First-principles data

We ran DFT (r2SCAN) on Pb2Cs2Br3I3 (Pmmm) (at a pressure of 1 GPa) and found that its volume is 44.3 Å³ per atom.